First-principles data

amorphous In-Ga-Zn-O (In:Ga:Zn = 10:1:1), O atom (of a hydroxyl; neighbours In at 2.11 Å (which has 6 O), In at 2.14 Å (6 O); H at 0.983 Å; 0.98 Å from the defect) at interstitial H (charge -1; as a hydroxyl; nearest metals In at 2.6 Å, Ga at 2.7 Å, In at 2.7 Å, In at 3.1 Å and Zn at 3.2 Å) by DFT (r2SCAN) (remark: not checked against measurements; a learned potential made the glass; metals trap two of the electrons, and in HSE06 such forms are almost never as stable as charge +1; includes a lasting rearrangement of the glass; without the cell's charged background, about 0.2 eV higher per unit of positive charge; with the core hole its sign may differ) => initial-state oxygen 1s core-electron binding energy minus its mean value in the film without defects 1.03 eV, O 1s binding energy shift in the initial-state approximation, relative to the same atom without the defect 1.26 eV
InGaZnO₄ in the amorphous phase, O atom (bonded to 1 In, 1 Ga and 1 Zn; 3.83 Å from the defect) at interstitial H (charge -1; as H on metal; nearest metals Ga at 1.6 Å, Zn at 1.8 Å, Zn at 2.9 Å, Ga at 3.1 Å and Zn at 3.5 Å) by DFT (r2SCAN) (remark: not checked against measurements; a learned potential made the glass; usually not the lowest form at this charge; includes a lasting rearrangement of the glass; without the cell's charged background, about 0.2 eV higher per unit of positive charge; with the core hole its sign may differ) => initial-state oxygen 1s core-electron binding energy minus its mean value in the film without defects -0.24 eV, O 1s binding energy shift in the initial-state approximation, relative to the same atom without the defect 0.00 eV
amorphous Ga2O3, O atom (bonded to 3 Ga; 3.81 Å from the defect) at an O vacancy holding one H (charge -1; as H on metal; the missing O was bonded to 3 Ga; nearest metals Ga at 1.5 Å, Ga at 1.7 Å, Ga at 2.2 Å, Ga at 2.9 Å and Ga at 3.4 Å) by DFT (r2SCAN) (remark: not checked against measurements; a learned potential made the glass; metals trap two of the electrons, and in HSE06 such forms are almost never as stable as charge +1; includes a lasting rearrangement of the glass; without the cell's charged background, about 0.2 eV higher per unit of positive charge; with the core hole its sign may differ) => initial-state oxygen 1s core-electron binding energy minus its mean value in the film without defects -0.04 eV, O 1s binding energy shift in the initial-state approximation, relative to the same atom without the defect 0.02 eV
amorphous In-Ga-Zn oxide (In:Ga:Zn = 1:2:1), O atom (bonded to 3 In and 1 Ga; 2.61 Å from the defect) at an O vacancy (charge 0; the missing O was bonded to 3 In; nearest metals In at 1.8 Å, In at 2.0 Å, In at 2.6 Å, Ga at 3.4 Å and Ga at 4.0 Å) by DFT (r2SCAN) (remark: not checked against measurements; a learned potential made the glass; includes a lasting rearrangement of the glass; with the core hole its sign may differ) => initial-state oxygen 1s core-electron binding energy minus its mean value in the film without defects 0.27 eV, O 1s binding energy shift in the initial-state approximation, relative to the same atom without the defect 0.35 eV
amorphous In-Ga-Zn-O (In:Ga:Zn = 3:1:2), O atom (bonded to 3 In and 1 Zn; 3.92 Å from the defect) at an O vacancy holding two H (charge 0; as two H on metals; the missing O was bonded to 2 In, 1 Ga and 1 Zn; nearest metals In at 2.1 Å, In at 2.1 Å, Ga at 2.3 Å, Zn at 2.8 Å and Ga at 3.3 Å) by DFT (r2SCAN) (remark: not checked against measurements; a learned potential made the glass; includes a lasting rearrangement of the glass; with the core hole its sign may differ) => initial-state oxygen 1s core-electron binding energy minus its mean value in the film without defects 0.01 eV, O 1s binding energy shift in the initial-state approximation, relative to the same atom without the defect -0.12 eV
a-In-Zn-O (cation ratio In:Zn = 1:2), O atom (bonded to 4 Zn; 3.19 Å from the defect) at interstitial H (charge -1; as a hydroxyl; nearest metals Zn at 2.5 Å, Zn at 2.5 Å, Zn at 2.7 Å, In at 2.9 Å and Zn at 3.1 Å) by DFT (r2SCAN) (remark: not checked against measurements; a learned potential made the glass; it may ionize in a larger cell; metals trap two of the electrons, and in HSE06 such forms are almost never as stable as charge +1; includes a lasting rearrangement of the glass; without the cell's charged background, about 0.2 eV higher per unit of positive charge; with the core hole its sign may differ) => initial-state oxygen 1s core-electron binding energy minus its mean value in the film without defects -0.18 eV, O 1s binding energy shift in the initial-state approximation, relative to the same atom without the defect 0.26 eV
amorphous In-Ga-Zn-O (In:Ga:Zn = 2:1:2), O atom (bonded to 3 In and 1 Zn; 2.94 Å from the defect) at interstitial H (charge -1; as a hydroxyl; nearest metals Zn at 2.3 Å, Zn at 2.4 Å, In at 2.5 Å, In at 2.7 Å and In at 3.3 Å) by DFT (r2SCAN) (remark: not checked against measurements; a learned potential made the glass; metals trap two of the electrons, and in HSE06 such forms are almost never as stable as charge +1; includes a lasting rearrangement of the glass; without the cell's charged background, about 0.2 eV higher per unit of positive charge; with the core hole its sign may differ) => initial-state oxygen 1s core-electron binding energy minus its mean value in the film without defects 0.27 eV, O 1s binding energy shift in the initial-state approximation, relative to the same atom without the defect -0.23 eV
amorphous In-Ga-Zn oxide (In:Ga:Zn = 2:1:1), O atom (bonded to 2 In and 1 Zn; 3.33 Å from the defect) at interstitial H (charge +1; as a hydroxyl; nearest metals In at 2.4 Å, In at 2.5 Å, Ga at 2.6 Å, In at 2.8 Å and In at 3.0 Å) by DFT (r2SCAN) (remark: not checked against measurements; a learned potential made the glass; without the cell's charged background, about 0.2 eV higher per unit of positive charge; with the core hole its sign may differ) => initial-state oxygen 1s core-electron binding energy minus its mean value in the film without defects -0.20 eV, O 1s binding energy shift in the initial-state approximation, relative to the same atom without the defect 0.02 eV